formula; space group; case; functional; remark; result
MgGeO2; P4/nmm; -; HSE06@PBE; -; theoretical minimum vertical band gap 2.390 eV
ordered W0.5Mo0.5SSe; P-6m2; +1.5% biaxial strain in the (0001) plane; PBE+D3(BJ); without LO-TO splitting; highest optical phonon frequency at Γ 447 cm⁻¹
TiSiGe; Pnma; -; DFT (PBE); -; volume per atom 15.3 Å3/atom
ordered InSbSe0.5Te2.5; Cm; -; DFT (PBEsol); -; ⟨d_NN⟩ (In site, 6-fold coordination) 3.004 angstrom
ordered GaP0.5As0.5; P3m1; -; r2SCAN meta-GGA; -; bulk modulus B_0 80 GPa
Co6ZrSiGe5; P6mm; +3% biaxial strain in the (0001) plane, other dimensions held; DFT (PBEsol); -; "energy difference ΔE with respect to the unstrained lattice 27.56 meV/atom; average in-plane stress (σ_xx + σ_yy)/2 (tensile > 0) 10.97 GPa"
ordered CdS0.5Se0.5; C2/m; +1.5% biaxial strain in the (100) plane; DFT (PBE); -; volume per atom 22.7 Å3/atom
InCo2Sb; P21; +1.5% uniaxial strain along [001], other dimensions held; DFT (PBEsol); -; "energy difference ΔE with respect to the unstrained lattice 2.048 meV/atom; σ (uniaxial, tension positive) 2.913 GPa"
CaCu2O4; I41/a; -; BLYP+D3; doubtful; hole effective mass m_h* harmonically averaged over directions 4.978 m_e
SnSe; -; nanosheet; DFT (PBEsol); -; E_form -0.35 eV/atom
SnBaO2Se; P4/mmm; on the lattice of BaSnO2S; PBE+D3(BJ); -; theoretical energy band gap 0.00 eV
RuNi; P4/mmm; on the lattice of NiFe; DFT (PBEsol); -; "average nearest-neighbor distance ⟨d_NN⟩ 2.468 angstrom; ⟨d_NN⟩ (Ru site, 12-fold coordination) 2.478 angstrom"
Hg5ZnS5Se; P2; -; Stillinger-Weber (force field); -; "isotropic shear modulus μ (Hill approximation) 22.22 GPa; polycrystalline Young's modulus (Hill) 59.89 GPa; isotropic Poisson ratio (VRH) 0.348; longitudinal sound speed in the polycrystalline material 3.603 km s⁻¹; isotropic aggregate V_S 1.740 km s⁻¹; elastic-constant Debye temperature T_D 200.0 K"
WCa2N2; C2/m; -1.5% biaxial strain in the (100) plane; DFT (PBE); -; "a-axis length 11.03 angstrom; lattice parameter b 5.091 angstrom; c 6.512 angstrom; density 5.916 g/cm^3; average nearest-neighbor distance ⟨d_NN⟩ 2.121 angstrom; d_min(Ca–first shell) 2.372 angstrom"
KGe2Br5; I4/mcm; on the lattice of KSn2Br5; DFT (PBE); doubtful; CBM effective mass 0.40 m_e
TiOS; Cmmm; -; PET-OMAD-S (machine-learned potential); -; volume per atom 14.0 Å3/atom